Computed values

crystal & space group & theory & result \\
\hline
Cs(NH3)2Cl & C2/c & r2SCAN+rVV10 & nearest neighbours (N–H) 1.02 Å; nearest neighbours (H–Cl) 2.47 Å; nearest neighbours (Cs–N) 3.28 Å \\
La2MnPt4Ge3 & P-4m2 & r²SCAN & nearest neighbours (Pt–Ge) 2.47 Å; nearest neighbours (Mn–Pt) 2.55 Å; nearest neighbours (La–Ge) 3.33 Å \\
MnRh3Zn4 & P4/mmm & r²SCAN & nearest neighbours (Rh–Zn) 2.53 Å; nearest neighbours (Mn–Zn) 2.64 Å \\
Sc$_8$P$_3$NS$_3$ & R-3m & r²SCAN & nearest neighbours (Sc–N) 2.32 Å; nearest neighbours (Sc–P) 2.55 Å; nearest neighbours (Sc–S) 2.62 Å \\
BaCa$_5$ & Cm & r²SCAN & nearest neighbours (Ca–Ca) 3.86 Å; nearest neighbours (Ba–Ca) 4.01 Å \\
Li2TiV2S6 & C2/m & r²SCAN & nearest neighbours (V–S) 2.36 Å; nearest neighbours (Ti–S) 2.42 Å; nearest neighbours (Li–S) 2.56 Å \\
MgMnPd$_2$ & P4/mmm & r²SCAN & nearest neighbours (Mg–Pd) 2.72 Å; nearest neighbours (Mn–Pd) 2.72 Å \\
Ag3Au & I4/mmm & r²SCAN & nearest neighbours (Ag–Ag) 2.90 Å; nearest neighbours (Ag–Au) 2.90 Å \\
ScRu$_2$Ge$_2$ & I4/mmm & r²SCAN & nearest neighbours (Ru–Ge) 2.40 Å; nearest neighbours (Sc–Ru) 3.18 Å \\
KUPuCl$_6$ & P-31c & r2SCAN+U & nearest neighbours (U–Cl) 2.78 Å; nearest neighbours (Pu–Cl) 2.87 Å; nearest neighbours (K–Cl) 3.17 Å \\
Mg$_8$InBi$_6$ & R-3 & r2SCAN+rVV10 & nearest neighbours (Mg–Bi) 2.91 Å; nearest neighbours (In–Bi) 3.26 Å \\
ordered Ba$_{0.25}$Sr$_{0.75}$ZrO$_3$ & Pm & r²SCAN & nearest neighbours (Zr–O) 2.08 Å; nearest neighbours (Sr–O) 2.54 Å; nearest neighbours (Ba–O) 2.68 Å \\
Ba$_2$Pd$_4$AuIn$_3$ & P-4m2 & r²SCAN & nearest neighbours (Pd–In) 2.69 Å; nearest neighbours (Pd–Au) 2.76 Å; nearest neighbours (Ba–Au) 3.57 Å \\
TmFeO3 & Pnma & r2SCAN+U & nearest neighbours (Fe–O) 2.00 Å; nearest neighbours (Tm–O) 2.18 Å \\
Y$_2$Ga$_2$Al & C2/m & r²SCAN & nearest neighbours (Ga–Al) 2.58 Å; nearest neighbours (Ga–Ga) 2.61 Å; nearest neighbours (Y–Ga) 3.01 Å \\
La11Co4Ga9 & Cmmm & r²SCAN & nearest neighbours (La–Co) 2.61 Å; nearest neighbours (Co–Ga) 2.67 Å; nearest neighbours (La–Ga) 3.18 Å \\